Calculated properties

formula, symmetry, case, functional, remark, result
additional gallium atom in the amorphous Al3O3N matrix, -, "charge q = +1, average of all cells", r2SCAN meta-GGA, a learned potential made the glass, "Bader charge of gallium (Ga) at the beginning of the diffusion hop 0.65 e; total magnetic moment in the initial state of migration 0.0 μB; NN distance of Ga (initial state, IS, of the migration path) 1.97 angstrom; E_strain of the glass (initial state of migration) 3.18 eV"
zinc-blende GaAs, F-43m, "Si on As's site next to interstitial Li, charge 0", r2SCAN meta-GGA, -, Bader charge of one Ga atom 5.5 Å from the defect center 0.68 e
gallium monophosphide (GaP), -, "complex formed by a S-for-P substitution and H at an interstitial site (S(P)–H(i)), in the q = 0 charge state", r2SCAN meta-GGA, -, Bader charge of one Ga atom 0.8 Å from the defect center 0.84 e; mean Bader charge on 2 P atoms at 2.4 Å from the defect centre -0.79 e; Bader charge of one P atom 2.5 Å from the defect center -0.79 e; mean Bader charge on 3 Ga atoms at 3.8 Å from the defect centre 0.83 e; mean Bader charge on 3 Ga atoms at 3.9 Å from the defect centre 0.88 e; mean Bader charge on 4 P atoms at 4.5 Å from the defect centre -0.79 e
bare β-Ga2O3 (010) surface, -, "surface Ga atom (bonded to 3 O, and to Cl of the adsorbate; 0.1 Å below the adsorbate-free surface's top heavy atom; one of 4 alike) beside reacted Si2Cl6 (split into Cl4Si2 (on O) and 2 × Cl (on Ga)), adsorbed at a surface density of 0.73 × 10¹⁴ per cm²", r²SCAN on r²SCAN+rVV10 geometries, "the surface is metastable, as it has a lower form; other products may be lower", "ground-state partial charge on Ga from Bader analysis 1.84 e; Ga Bader charge (core-hole state, incl. hole charge) 2.19 e; difference between the highest and lowest initial-state Ga 2p3/2 shifts of like atoms 0.43 eV"